Simulation summary

GaScO3 (R-3), +0.75% uniaxial strain along [11-20]
functional: PET-OMat-S (machine-learned potential)
volume: 11.0 A^3/atom

wurtzite CdSe (P63mc)
functional: DFT-LDA
computed VBM–CBM gap: 0.46 eV
lab value: band gap 1.74 eV (hexagonal)